Calculated properties

Q: What does r²SCAN give for Sr2TiTaO6 (strontium titanium tantalum oxide) [Fm-3m]?
A: The contrast of the reflectance between polarisations at 555 nm is 0 points.

Q: What does r²SCAN give for W3O8 (tungsten oxide) [Pbam]?
A: The contrast of the reflectance between polarisations at 555 nm is 71 points.

Q: What does r²SCAN give for WAl2CN2 [P3m1]?
A: The contrast of the reflectance between polarisations at 555 nm is 16 points.

Task: estimate the r²SCAN result for Sn3Pb2Ba8Sb3O24 [Pm-3m] (wavelength: 555, thickness: 200).
Answer: contrast of the reflectance between polarisations at 555 nm 0 points

Task: estimate the r²SCAN result for NbTi3Mg8CO7N4 [P3m1].
Answer: contrast of the reflectance between polarisations at 555 nm 1 points

Q: What does r²SCAN give for Al3PtO6H2 [P-3m1]?
A: The contrast of the reflectance between polarisations at 555 nm is 2 points.

Q: What does r²SCAN give for Mg4ScO5 (magnesium scandium oxide) [R-3m]?
A: The contrast of the reflectance between polarisations at 555 nm is 23 points.

Q: What does r²SCAN give for Li2Ca3Sc4O8 (lithium calcium scandium oxide) [P-3m1]?
A: The contrast of the reflectance between polarisations at 555 nm is 1 points.

Q: What does r²SCAN give for K2MgSb (potassium magnesium antimonide) [P4/nmm]?
A: The contrast of the reflectance between polarisations at 555 nm is 3 points.

Task: estimate the r²SCAN result for CsMo3S3 [P63/m].
Answer: contrast of the reflectance between polarisations at 555 nm 16 points

Task: estimate the r²SCAN result for Tm5Mg2S8 [Immm].
Answer: contrast of the reflectance between polarisations at 555 nm 8 points

Q: What does r²SCAN+rVV10 give for AlZr4S8 [F-43m]?
A: The contrast of the reflectance between polarisations at 555 nm is 0 points.

Q: What does r²SCAN+rVV10 give for In5SnO8 (indium tin oxide) [F-43m]?
A: The contrast of the reflectance between polarisations at 555 nm is 0 points.

Task: estimate the r²SCAN+rVV10 result for Ba4Bi3HgO12 (barium bismuth mercury oxide) [R-3c].
Answer: contrast of the reflectance between polarisations at 555 nm 1 points

Task: estimate the r²SCAN result for Sc21Zr6N26 (scandium zirconium nitride) [R-3m].
Answer: contrast of the reflectance between polarisations at 555 nm 0 points

Q: What does r²SCAN+rVV10 give for AlHf4Se4S4 [F-43m]?
A: The contrast of the reflectance between polarisations at 555 nm is 0 points.